Simulation summary

Task: estimate the r2SCAN with HSE06 band edges result for rhombohedral ordered Mg0.5Zn0.5Se0.5S0.5 (R3m).
Answer: p-type limit of EF − EV -0.17 eV and n-type doping limit below the CBM -0.12 eV

Task: estimate the r2SCAN with HSE06 band edges result for monoclinic CoAs2.
Answer: p-type limit of EF − EV -0.55 eV and n-type doping limit below the CBM -0.90 eV

Task: estimate the r2SCAN with HSE06 band edges result for SrZnF4 (I41/a) (remark: only lower bounds).
Answer: p-type limit of EF − EV 0.31 eV and n-type doping limit below the CBM 1.63 eV

Task: estimate the r2SCAN with HSE06 band edges result for monoclinic CaIn2F8 (C2/m) (remark: only lower bounds).
Answer: p-type limit of EF − EV 1.47 eV